tetragonal CaRh2GaSi (I4mm), at 10 GPa / HSE06 / DOS within ~0.2 eV of EF: 0.319 states/eV per atom